Calculated properties

CoCu (No. 166) (under an applied pressure of 2 GPa) was studied in MACE-MPA-0 (machine-learned potential), where its V/N equals 11 Å3/atom.
Within MS2, AgNiS2 (No. 194) (biaxial ε∥ = +1.5%, (0001) plane) is found to have a theoretical band gap of 0.0 eV.
In3Ga3P2As4 (P3m1) was studied in PET-OMAD-S (machine-learned potential), where its V/N equals 25 Å3/atom.
Within MACE-MPA-0 (machine-learned potential), Sr4Pd3Au5Sn2Ge6 (No. 42) is found to have an E_form of -0.6 eV/atom.
CoAl (cobalt aluminide) (No. 198) was studied in MS2 (remark: doubtful: the gap is so narrow that the bands may be crossed or inverted), where its theoretical band gap equals 0.1 eV. Experimentally, CoAl (Pm-3m) has a band gap of 0 eV (metallic, no gap).
C12O12Ru4S4 (No. 217) (under an applied pressure of 4.5 GPa) was studied in GW (G₀W₀@PBE), where its theoretical Eg (direct) equals 4.171 eV.
MgSe (magnesium selenide) (No. 194) was studied in rev-vdW-DF2, where its volumetric mass density equals 3.469 g/cc, its average nearest-neighbor distance ⟨dNN⟩ equals 2.602 Å, its unit-cell edge length a equals 4.507 Å, its unit-cell edge length c equals 5.619 Å and its avg. NN distance at the Mg site (4 neighbors) equals 2.654 Å. Measurements on MgSe (rock salt, Fm-3m) find a density of 4.2 g/cm³.
A 2D form of Ge2Bi2Se5 (ε_biax = -0.5% in plane) was studied in DFT-LDA, where its effective mass of electrons equals 0.11 m_e.